Computed values

Within r2SCAN+rVV10, C12H20F2GeN2O2 (C2/c) is found to have a quadrupole coupling size (Ge) of 125 MHz, a highest NQR line (Ge) of 20.8 MHz, a field gradient Vzz (O) of -10.5 ×10²¹ V/m², a field gradient's asymmetry (O) of 0.94, a quadrupole coupling size (O) of 6.52 MHz and a highest NQR line (O) of 1.74 MHz.
Within DFT-r2SCAN, KBC4N4 (I41/a) is found to have a quadrupole coupling size (B) of 0.021 MHz, a highest NQR line (B) of 0.010 MHz, a field gradient Vzz (C) of -4.90 ×10²¹ V/m², a field gradient's asymmetry (C) of 0.05, a field gradient Vzz (N) of -8.74 ×10²¹ V/m² and a field gradient's asymmetry (N) of 0.03.
Within r2SCAN+rVV10, C10H15LiO2S (P-1) is found to have a quadrupole coupling size (S) of 26.6 MHz and a highest NQR line (S) of 13.4 MHz.
La2GdSbO7 (Imma) was studied in DFT-r2SCAN, where its quadrupole coupling size (Sb) equals 137 MHz and its highest NQR line (Sb) equals 40.0 MHz.